Computed values

a-InGaZnO4, Ga atom (bonded to 4 O; 3.85 Å from the defect) at interstitial H (charge -1; as a hydroxyl; nearest metals In at 2.6 Å, Zn at 2.6 Å, Ga at 2.7 Å, Ga at 2.8 Å and In at 3.0 Å) | r²SCAN (remark: such values missed their lab check; a learned potential made the glass; metals trap two of the electrons, and in HSE06 such forms are almost never as stable as charge +1; includes a lasting rearrangement of the glass) | ⁷¹Ga C_Q: 17.4 MHz | electric field gradient asymmetry parameter: 0.84